an O vacancy near the interface of amorphous La2O3 on amorphous SiO2 (3.3 Å into the amorphous SiO2 from interface 1, at a site bonded to 2 Si) was studied in TASK (remark: one site in one model; the same calculation in HSE06 missed its lab check), where its (+2/0) charge transition level above the VBM of amorphous La2O3 equals 0.09 eV.